Calculated properties

- Li2ScAg11B4 (P-3m1), (0001) surface: DFT (PBEsol) E_surf 0.65 J m⁻²